Simulation summary

When diffusion of the interstitial O along the (112)[1-10] symmetric tilt grain boundary in C11b WSi2 is calculated with DFT (PBEsol) (remark: not checked against measurements; some host atoms leave their sites in the lowest form), the [1-10] migration barrier is 1.05 eV, the [11-1] migration barrier is 1.22 eV, the minimum migration barrier over directions, relative to the bulk value is 0.08 eV and the migration barrier in the easiest direction minus the bulk's, plus the segregation energy is -1.81 eV.

When gaseous PH2F (name: fluorophosphine) is calculated with binary-encounter-Bethe (BEB) theory on G0W0 levels//ωB97X-D3(BJ) (remark: not checked against measurements), the σ_ion (total, electron impact, 100 eV) is 5.06 Å², the σ_ion (total, electron impact, 200 eV) is 4.15 Å², the σ_ion (total, electron impact, 500 eV) is 2.51 Å² and the σ_ion (total, electron impact, 1000 eV) is 1.54 Å².

When Zn at the (11-24)[1-100] symmetric tilt grain boundary in hcp Ru (1.55 solute atoms per nm²) is calculated with DFT (PBEsol) (remark: the same calculation in r2SCAN missed its lab check), the segregation energy at the most favorable segregation site, referenced to the lowest-energy bulk Ru site (negative means segregation is favorable) is -0.75 eV.

We ran r2SCAN meta-GGA on diffusion of the interstitial F along the (112)[1-10] symmetric tilt grain boundary in θ-CuAl2 (remark: not checked against measurements) and found that its [1-10] migration barrier is 1.68 eV, its [11-1] migration barrier is 1.54 eV, its minimum migration barrier over directions, relative to the bulk value is 1.28 eV and its migration barrier in the easiest direction minus the bulk's, plus the segregation energy is 0.91 eV.

We ran rev-vdW-DF2 on the band of the bend of CH bonded to two C and Mg (the 4th highest in wavenumber of 4 such; 3 modes per cell) at the reacting site after the step O-SiMe3* + MgCp2 → O-Mg(C5H5)* + Si(C5H5)Me3 (earlier: SiMe3(NMe2) binds at O-H and loses NMe2 as HNMe2) on (101) surface of α-cristobalite SiO₂ with 4.9 Q³ silanols/nm² (1.6 nm² cell) (remark: not checked against measurements; the product may have lower forms) and found that its infrared intensity I⊥ (per cell, field perpendicular to the surface plane) is 190 km/mol.

When a Zn–Ti defect pair (ZnAl–TiAl) in wurtzite AlN (space group P6₃mc, #186) (charge -1, spin 1/2, about Cs symmetry, nucleus: Al with 4 N at 1.87 to 1.91 Å, 3.19 Å from the atom with the most spin, mean of 2 alike) is calculated with HSE06 hybrid DFT (remark: the isotropic part lacks core polarization), the ²⁷Al principal hyperfine constant Aii (smallest in magnitude) is 8.03 MHz, the intermediate-magnitude principal value of the ²⁷Al hyperfine tensor is 9.01 MHz and the largest-magnitude principal value of the ²⁷Al hyperfine tensor is 11.3 MHz.

We ran r2SCAN+rVV10 on the etch step (*Ge)2(*GeH)Ge(CH3) + HF(g) → (*Ge)2GeF(CH3) + *GeH2 (HF breaking the Ge-Ge dimer bond) on (2×1) Ge(100) with one hydrogen atom chemisorbed on each atom of the surface dimers (1.28 nm² cell) (remark: this method missed its lab check on barriers) and found that its forward barrier from the adsorbed state is 1.37 eV, its transition-state energy relative to the separated reactants is 1.16 eV and its backward barrier is 1.56 eV.

We ran HSE06 on r2SCAN geometries on a Zn atom (bonded to 5 O; to 4 O without the defect; 3.45 Å from the defect) at an O vacancy holding one H (charge -1; as H on metal; the missing O was bonded to 2 In and 2 Zn; nearest metals In at 1.9 Å, Zn at 2.1 Å, Zn at 2.1 Å, In at 2.2 Å and Zn at 3.5 Å) in amorphous In-Zn oxide (In:Zn = 1:2) (remark: such values missed their lab check; a learned potential made the glass; it may ionize in a larger cell; metals trap two of the electrons, and in HSE06 such forms are almost never as stable as charge +1) and found that its QCC C_Q for Zn-67 is -18.3 MHz.

When polar orthorhombic Hf₀.₅Zr₀.₅O₂ (space group Pca2_1) with 12.5% of the cations replaced by Sc and 6.25% by W (stress-free, one quasi-random Hf13Zr13Sc4W2O64 cell, single domain, axis 1 the long one and 3 along the polarization as counted from fluorite) is calculated with r2SCAN meta-GGA (remark: not checked against measurements), the elastic stiffness C44 is 85 GPa, the elastic stiffness C55 is 72 GPa and the elastic stiffness C66 is 112 GPa.

When gaseous TiCl3(dmae) (name: trichloro(2-dimethylaminoethoxo)titanium) is calculated with binary-encounter-Bethe (BEB) theory on Hartree-Fock orbitals with an ωB97M-V threshold (remark: not checked against measurements), the maximum total electron-impact ionization cross section is 24.9 Å² and the electron impact energy at maximum σ_ion is 78 eV.

We ran TASK on interstitial hydrogen near the interface between Si₃N₄ and Si(001) (1.5 Å into the amorphous Si3N4 from interface 2, bonded to 1 N at charge +1, bonded to 1 Si at charge -1) (remark: one site in one model; one charge is only metastable; the H stays a proton, with its electrons on the stack's own atoms; the same calculation in HSE06 missed its lab check) and found that its energy of the +1/0 charge transition level above the valence-band maximum of silicon is 1.74 eV.

When an O atom (bonded to 1 Ga and 2 Zn at 1.83 to 1.94 Å) in Ga-Zn-O in the amorphous phase (Ga:Zn at. ratio 1:2) (defect-free, quenched sample 6) is calculated with r2SCAN with semicore states (remark: such values missed their lab check; a learned potential made the glass), the ¹⁷O quadrupolar coupling constant C_Q is 4.54 MHz.

When one impact of a neutral 50 eV Ar atom on rearranged amorphous Si₃N₄ with F and NH (incident at 55° from the normal, on a line that passes 0.90 Å from H 0.7 Å above the top and 0.89 Å from N at the top, slab at 0 K, depths below the host's highest atom, negative above it) is calculated with r2SCAN molecular dynamics (remark: one trajectory, not a mean; a learned potential made the glass), the change in potential energy ΔU at t = 213.7 fs is 17.80 eV and the change in potential energy ΔU at t = 294.7 fs is 15.58 eV.

When K at an interstitial site (Kᵢ) in B₄C (space group Cm, #8) is calculated with r2SCAN meta-GGA (remark: this charge state isn't settled; may be far off, from a poor partition), the Q_Bader(K), q = -1 is 0.60 e and the Q_Bader(K), q = -2 is 0.60 e.

We ran optB86b-vdW on r2SCAN geometries on substitutional W on the Rh site (WRh) in RhSi (space group Pnma, #62) (remark: not checked against measurements) and found that its W impurity formation energy, referenced to bulk W and bulk Rh is 2.36 eV.

We ran G0W0@ωB97X-D3(BJ)//ωB97X-D3(BJ) on gaseous SnMe3(GeH3) (name: (germyl)trimethyltin) (remark: not checked against measurements) and found that its IE of occupied level 2, numbered from the top with degenerate levels merged is 10.2 eV, its IE of occupied level 3, numbered from the top with degenerate levels merged is 12.0 eV, its IE of occupied level 4, numbered from the top with degenerate levels merged is 13.9 eV, its IE of occupied level 5, numbered from the top with degenerate levels merged is 14.2 eV, its IE of occupied level 6, numbered from the top with degenerate levels merged is 14.9 eV and its IE of occupied level 7, numbered from the top with degenerate levels merged is 18.1 eV.

We ran DFT (PBEsol) on P at the coincidence interface of Ru(0001) with TiN(001) (one solute atom per 1.01 nm², matched at 16:11 surface cells, rotated by 4.3°, TiN strained by 3.1% and -0.2%) (remark: the same calculation in r2SCAN missed its lab check; an idealized interface, with no sites tried inside the TiN) and found that its Rice-Wang change in work of separation per solute atom, solute on the Ru fracture surface (negative if embrittling) is -0.42 eV.

When a bilayer of GaSe-type GaInS2 (S-In-Ga-S from the bottom) on GaSe in AbbA AbbA stacking (sites lettered from the bottom, anions in capitals, strained to a common lattice) is calculated with DFT-LDA (remark: not checked against measurements), the ΔE_stack w.r.t. AbbA BccB is 57.38 meV per unit cell, the interlayer distance between facing atomic planes is 3.703 angstrom and the potential step ΔV (upper minus lower vacuum) is 298.4 mV.

When Si at the Σ17 (530)[001] symmetric tilt boundary in bcc W (one solute atom per 0.88 nm²) is calculated with DFT (PBEsol) (remark: only its sign in r2SCAN was checked against measurements), the ΔW_sep per solute atom (Rice-Wang), solute at the most stable site of either fracture surface, negative for embrittlement is -1.65 eV.

We ran DFT (PBEsol) on Co (space group P6₃/mmc, #194) (in shear on (0001) along [1-100], other stresses relaxed) and found that its strain perpendicular to the slip plane at a shear strain of 1.4% is 0.0 %, its strain perpendicular to the slip plane at a shear strain of 3.5% is 0.1 %, its strain perpendicular to the slip plane at a shear strain of 7% is 0.3 %, its strain perpendicular to the slip plane at a shear strain of 8.8% is 0.5 %, its strain perpendicular to the slip plane at a shear strain of 9.4% is 0.5 % and its strain perpendicular to the slip plane at a shear strain of 10.5% is 0.6 %.

When the protolysis reaction TaI₅(g) + CH₃CH(CH₃)OH(g) → Ta(CH₃CH(CH₃)O)I4(g) + HI(g) is calculated with transition-state theory with Eckart tunneling on ωB97M-V//ωB97X-D3(BJ) (remark: this method missed its lab check on rates; overstated, as the saddle lies below the reactants), the common logarithm of the high-pressure limiting rate coefficient in cm³ molecule⁻¹ s⁻¹ at 100 °C is -13.4, the common logarithm of the high-pressure limiting rate coefficient in cm³ molecule⁻¹ s⁻¹ at 200 °C is -13.9, the common logarithm of the high-pressure limiting rate coefficient in cm³ molecule⁻¹ s⁻¹ at 300 °C is -14.1 and the common logarithm of the high-pressure limiting rate coefficient in cm³ molecule⁻¹ s⁻¹ at 400 °C is -14.3.

When antipolar orthorhombic (Pbca) ZrO2 (clamped to the polar phase's (101) plane at -1% biaxial strain, in its own lowest orientation) is calculated with r2SCAN+rVV10 (remark: not checked against measurements), the ΔE vs. polar Pca21 film is -18.0 meV per formula unit.

When the dissociation of adsorbed HCOOH to adsorbed COOH and H on Ir(211) with 1.6 preadsorbed acetylacetonate ligands per nm² (1.82 nm² cell, acac: acetylacetonate) is calculated with r2SCAN+rVV10//rev-vdW-DF2 (remark: not checked against measurements; the layer rearranges into a lower form than its reference; the layer has a lower arrangement that the search missed; the search may have missed a lower arrangement of the layer), the surface reaction energy ΔE, each adsorbate in its own cell is -1.37 eV.

We ran r2SCAN meta-GGA on a Ga atom (bonded to 5 O; 3.52 Å from the defect) at interstitial H (charge +1; as a hydroxyl; nearest metals Ga at 2.2 Å, Zn at 2.4 Å, Ga at 2.7 Å, In at 2.8 Å and In at 2.9 Å) in amorphous phase of In-Ga-Zn-O with 1:4:1 cation stoichiometry (remark: such values missed their lab check; a learned potential made the glass) and found that its ⁷¹Ga C_Q is -11.3 MHz and its asymmetry ηQ of the quadrupole coupling tensor is 0.25.